Computed values

1. alpha-quartz SiO2 in P3221, C on Si's site next to Ge on Si's site, charge +1, spin 1/2, about C1 symmetry, nucleus: O with 1 Si at 1.66 Å, with the most spin: DD-PBE0 on HSE06 geometries isotropic ¹⁷O hyperfine coupling a -49.2 MHz, axial ¹⁷O hyperfine coupling b (A∥ = a + 2b) -137 MHz, quadrupole coupling eQVzz/h of ¹⁷O -16.2 MHz, net spin on the atom (in its Voronoi cell) 0.952 electrons